Computed values

[PBEsol] HfCo2NiSi5 [P3m1, no. 156], +1.6% axial strain in the [0001] direction: mean density of states in a window of roughly ±0.2 eV centred on EF = 0.388 states/eV per atom, strain energy = 1.619 meV per atom, uniaxial tensile stress (negative in compression) = 2.727 GPa
[HSE06] Sc4TiCd5 [P4/mmm, no. 123], +1% isotropic strain within the (110) plane: calculated Eg = 0.0 eV
[r2SCAN+D3(BJ)] BiSbTe3 [R3m, no. 160]: ΔHf = -0.2 eV per atom
[r2SCAN] NaGaCl3Br [Cm, no. 8], -2.4% axial strain in the [010] direction: effective mass of electrons = 0.64 m_0
[PET-OMat-S (machine-learned potential)] ZrTi2S [Cmcm] (remark: without LO-TO splitting): top zone-centre optical mode = 349 1/cm
[PBEsol] Ba3Tb2O5Cl2 [I4/mmm, no. 139]: magnetization M = 1.0 μ_B/atom
[r2SCAN] CrNbCN [C2/m, no. 12]: mass per unit volume = 7.021 g/cm³, mean nearest-neighbor separation = 2.097 Å, unit-cell edge length a = 10.22 Å, lattice constant b = 3.084 Å, c = 5.198 Å, angle β between the conventional lattice vectors a and c = 99.18 deg
[r2SCAN] Cu3ZnAl2 [P4/mmm]: mean density of states in a window of roughly ±0.2 eV centred on EF = 0.197 states/eV per atom
[HSE06] ordered Mg0.25Cd0.75HfN2 [C2, no. 5]: average Cd-site bond length (4 nearest neighbors) = 2.278 Å
[MACE-MPA-0 (machine-learned potential)] Zr2Co2Ni [Immm], -0.8% biaxial strain in the (001) plane: average volume per atom = 15 Å3/atom
[r2SCAN] WMo2CrC4 [Imm2, no. 44], ordered, space group Imm2, 44% unlike pairs: mass per unit volume = 9.950 g/cm³, mean nearest-neighbor separation = 2.136 Å, unit-cell edge length a = 5.557 Å, lattice constant b = 5.757 Å, c = 9.928 Å
[TM] TlInSe [C2/m, no. 12] (remark: doubtful: it includes the strain energy of another functional's geometry): ΔHf = -0.3 eV per atom
[SevenNet-l3i5 (machine-learned potential)] Co5Ni3Ag2 [Amm2, no. 38] (remark: without LO-TO splitting): top zone-centre optical mode = 297 1/cm
[r2SCAN] Pd8AgAu [P2/m, no. 10], in the unit cell of Cu8AgAu: K0 = 415 GPa
[PBEsol+DMFT] W2VS5Te [P3m1, no. 156]: max. long-lived d moment (PM state) = 0.518 μ_B, largest instantaneous d-shell magnetic moment = 1.829 μ_B, effective mass enhancement = 1.501
[SevenNet-0+D3(BJ) (machine-learned potential)] LuScCu2O2Se2 [P4mm, no. 99], -3% axial strain in the [110] direction: strain energy = 5.825 meV per atom, uniaxial tensile stress (negative in compression) = -4.277 GPa